When Sc2WO6 in P42/mnm is calculated with r²SCAN+U, the volumetric mass density is 5.82 g/cm^3.